formula; space group; system; method; remark; result
monoclinic hafnium(IV) oxide; P2_1/c; carbon-zirconium pair (C_O–Zr_Hf), charge -1, spin 1/2, on the O site with 4 Hf at a mean 2.20 Å, about C1 symmetry, nucleus: Hf with 6 O at 2.08 to 2.24 Å and 1 C at 2.21 Å, 2.21 Å from the atom with the most spin; r2SCAN on HSE06 geometries; "this charge is never the stable one; the isotropic part lacks core polarization"; "¹⁷⁷Hf Fermi contact hyperfine interaction -25.2 MHz; ¹⁷⁷Hf dipolar HFC A_dip (A∥ = A_iso + 2A_dip) -0.89 MHz"
aqueous-phase reaction in which H2SO5 oxidizes the Si-H bond of a SiH(GeH3)2-H cluster used to model SiGe; -; microsolvated by 3 additional waters, 1 M etchant with its components preassociated, oxidation in a single step; ωB97M-V/C-PCM//B3LYP-D4; "this method missed its lab check; B3LYP-D4 and ωB97M-V disagree, so the saddle may be misplaced; probably too high, as this functional overestimates saddles with a long O-O bond"; "Gibbs free energy barrier at 25 °C (largest rise from the reactants or any preceding minimum) 166.2 kJ mol⁻¹; decadic logarithm of the Eyring–Polanyi rate per bond in s⁻¹ at 25 °C with the pre-formed etchant complex at 1 mol dm⁻³ -16.3"